Calculated properties

With r2SCAN+rVV10, we obtain for Cu1 O5 Si2 in Cmc2_1 a decomposition energy (negative if stable) of 62 meV/atom. With r2SCAN meta-GGA, we obtain for Li1 Na1 O4 Sb2 in P-1 a decomposition energy (negative if stable) of 40 meV/atom. Calculations on indium monochloride in Pnma with r2SCAN+rVV10 yield a decomposition energy (negative if stable) of 16 meV/atom. Calculations on cadmium orthovanadate in C2/m with r2SCAN meta-GGA yield a decomposition energy (negative if stable) of 36 meV/atom. Calculations on MgBe2Se3 in Cmc21 with r2SCAN+rVV10 yield a decomposition energy (negative if stable) of 68 meV/atom and an E_coh per atom of 4.00 eV atom⁻¹. With r2SCAN meta-GGA, we obtain for Bi1 In1 K2 in I4_1cd a decomposition energy (negative if stable) of 85 meV/atom. With r2SCAN+U+rVV10, we obtain for As1 Ca2 Cl5 Mn2 in R-3m a decomposition energy (negative if stable) of 44 meV/atom. Calculations on Au1 In1 Te2 in Ibam with r2SCAN+rVV10 yield a decomposition energy (negative if stable) of 7 meV/atom. With r2SCAN meta-GGA, we obtain for Ca2 Cu4 Zr1 in R-3m a decomposition energy (negative if stable) of 27 meV/atom and a N(EF) of 0.62 per eV per atom. With r2SCAN meta-GGA, we obtain for NaSr2ScSe4 in Cmmm a decomposition energy (negative if stable) of 65 meV/atom. Calculations on Hg1 O2 Tl2 in C2/m with r2SCAN+rVV10 yield a decomposition energy (negative if stable) of -4 meV/atom. Calculations on Ag1 C2 K2 N2 in P-1 with r2SCAN meta-GGA yield a decomposition energy (negative if stable) of 336 meV/atom. Calculations on Cu2 Nb3 S6 in Cm with r2SCAN meta-GGA yield a decomposition energy (negative if stable) of -4 meV/atom and a N(EF) of 0.27 per eV per atom. Calculations on Li2ZrF6 in Fddd with r2SCAN meta-GGA yield a decomposition energy (negative if stable) of 49 meV/atom. Calculations on silver bismuth diselenide in P-3m1 with HSEsol yield a decomposition energy (negative if stable) of 22 meV/atom. Calculations on FeTiO3 in P1 with r2SCAN+U yield a decomposition energy (negative if stable) of 38 meV/atom. Calculations on Cl3 Tl1 Zn1 in Cmcm with r2SCAN+rVV10 yield a decomposition energy (negative if stable) of 29 meV/atom. Calculations on Li2FeO3 in C2/c with r2SCAN+U yield a decomposition energy (negative if stable) of 8 meV/atom. Calculations on Co2 Cs1 F7 in Pbam with r2SCAN meta-GGA yield a decomposition energy (negative if stable) of 42 meV/atom. Calculations on K2 Li4 Te3 in I4/mmm with r2SCAN meta-GGA yield a decomposition energy (negative if stable) of 6 meV/atom. Calculations on MgBe5P4 in P2/m with r2SCAN meta-GGA yield a decomposition energy (negative if stable) of 10 meV/atom. With r2SCAN+rVV10, we obtain for La2 Pd1 Se4 in I4/mmm a decomposition energy (negative if stable) of 59 meV/atom and an E_coh per atom of 5.12 eV atom⁻¹. With r2SCAN+rVV10, we obtain for Ba3 Cl2 In2 O5 in I4/mmm a decomposition energy (negative if stable) of -8 meV/atom. Calculations on F5 Fe2 K1 O1 in P4/mmm with r2SCAN+U yield a decomposition energy (negative if stable) of 47 meV/atom.